α-cristobalite SiO2(101) with 4.9 Si-H per nm², MoCl5 adsorbed, 1.63 nm² cell; transition-state theory on optB88-vdW//r2SCAN+rVV10 (remark: not checked against measurements); log10 of the rate constant for non-dissociative desorption in s⁻¹ at 150 °C: 11.0; log10 of the rate constant for non-dissociative desorption in s⁻¹ at 250 °C: 12.1; log10 of the rate constant for non-dissociative desorption in s⁻¹ at 350 °C: 12.9